Computed values

Calculations on KTl3Cu4O4 (C2, no. 5) with r2SCAN+U (remark: or more) yield a largest principal effective mass of holes of 50 m0.

Calculations on ScIn5Se3S6 (P63cm, no. 185) with r2SCAN+rVV10 yield a largest principal effective mass of holes of 4.77 m0, a splitting between the top two valence bands at the VBM of 0.19 eV, a minimum splitting between the top two valence bands near the VBM of 0.10 eV and a splitting between the spin-up and spin-down valence band maxima of 0.00 eV.

Calculations on Ba2Ga2GeP2N8 (Pmn21, no. 31) with r2SCAN+rVV10 yield a largest principal effective mass of holes of 3.90 m0, a splitting between the top two valence bands at the VBM of 0.22 eV, a minimum splitting between the top two valence bands near the VBM of 0.00 eV and a splitting between the spin-up and spin-down valence band maxima of 0.00 eV.

With r2SCAN+D4, we obtain for ordered Sb2Te0.5S2.5 (Pmn21, no. 31) a largest principal effective mass of holes of 1.07 m0, a splitting between the top two valence bands at the VBM of 0.30 eV, a minimum splitting between the top two valence bands near the VBM of 0.14 eV and a splitting between the spin-up and spin-down valence band maxima of 0.00 eV.

With r2SCAN meta-GGA, we obtain for CaGaB2O5(OH) (Pna21, no. 33) (remark: or more) a largest principal effective mass of holes of 50 m0.

With r2SCAN+rVV10, we obtain for CdPtTe2Cl2 (P-3m1) (remark: or more) a largest principal effective mass of holes of 50 m0.

Calculations on TmTh2Pt2AgSn3 (P3m1) with r2SCAN meta-GGA yield a largest principal effective mass of holes of 0.70 m0, a splitting between the top two valence bands at the VBM of 0.00 eV, a minimum splitting between the top two valence bands near the VBM of 0.00 eV and a splitting between the spin-up and spin-down valence band maxima of 0.00 eV.

With a calculation of effective masses (r2SCAN on HSE06's structure, without spin-orbit coupling), we obtain for Li2ZnGa2O5 (Cm) (remark: or more) a largest principal effective mass of holes of 50 m0.

With r2SCAN+rVV10, we obtain for KNbS2 (P-6m2, no. 187) a largest principal effective mass of holes of 0.72 m0, a splitting between the top two valence bands at the VBM of 2.77 eV, a minimum splitting between the top two valence bands near the VBM of 2.67 eV and a splitting between the spin-up and spin-down valence band maxima of 0.00 eV.

Calculations on K4TeO5 (P-1, no. 2) with r2SCAN meta-GGA (remark: or more) yield a largest principal effective mass of holes of 50 m0.

With r2SCAN meta-GGA, we obtain for MgSeO4 (Imma) (remark: or more) a largest principal effective mass of holes of 50 m0.

With a calculation of effective masses (r2SCAN on HSE06's structure, without spin-orbit coupling), we obtain for TlTaO3F2 (Cc, no. 9) (remark: or more) a largest principal effective mass of holes of 50 m0.

Calculations on TlBiZr2Se6 (R-3, no. 148) with r2SCAN meta-GGA yield a largest principal effective mass of holes of 9.99 m0, a splitting between the top two valence bands at the VBM of 0.29 eV, a minimum splitting between the top two valence bands near the VBM of 0.12 eV and a splitting between the spin-up and spin-down valence band maxima of 0.00 eV.

With r2SCAN+rVV10, we obtain for KPd2Se3 (P-3m1) a largest principal effective mass of holes of 14.14 m0, a splitting between the top two valence bands at the VBM of 0.35 eV, a minimum splitting between the top two valence bands near the VBM of 0.03 eV and a splitting between the spin-up and spin-down valence band maxima of 0.00 eV.

Calculations on TlYTe4 (P4/nbm, no. 125) with r2SCAN+rVV10 (remark: or more) yield a largest principal effective mass of holes of 50 m0.

Calculations on PbSn3O8 (Immm, no. 71) with r2SCAN+rVV10 yield a largest principal effective mass of holes of 2.01 m0, a splitting between the top two valence bands at the VBM of 0.73 eV, a minimum splitting between the top two valence bands near the VBM of 0.51 eV and a splitting between the spin-up and spin-down valence band maxima of 0.00 eV.

Calculations on BiScO3 (R3c, no. 161) with r2SCAN+rVV10 yield a largest principal effective mass of holes of 3.82 m0, a splitting between the top two valence bands at the VBM of 0.14 eV, a minimum splitting between the top two valence bands near the VBM of 0.00 eV and a splitting between the spin-up and spin-down valence band maxima of 0.00 eV.

With r2SCAN+rVV10, we obtain for Ba3Sn2O5S2 (P4/mmm, no. 123) (remark: or more) a largest principal effective mass of holes of 50 m0.